Simulation summary

According to PBE, CsTlSnF6 (space group P3m1) (remark: doubtful) has a mean electron effective mass of 1.54 electron masses.

At the LDA level, YAlO3 (yttrium monoaluminate) (space group Imma) shows a mean electron effective mass of 0.77 electron masses.

At the PBE level, CsCu2Cl3 (space group Cmcm) (+4.5% biaxial strain in the (001) plane, other dimensions held) shows a mean electron effective mass of 0.43 electron masses.

At the r2SCAN level, Mg2CdCaO4 (space group Cm) shows a mean electron effective mass of 0.35 electron masses.

At the RPBE level, ordered Na0.5Li0.5Ta0.5Nb0.5O3 (space group R3) shows a mean electron effective mass of 1.36 electron masses.

At the mBJ level, Pb2ZrSnO6 (space group Pmm2) (-1.5% uniaxial strain along [100]) shows a mean electron effective mass of 0.40 electron masses.

At the r2SCAN level, LiTlF4 (space group R-3m) shows a mean electron effective mass of 0.65 electron masses.

At the revPBE level, ordered Cd0.4Zn0.6Se0.8Te0.2 (space group Imm2) (+1.5% biaxial strain in the (001) plane) shows a mean electron effective mass of 0.07 electron masses.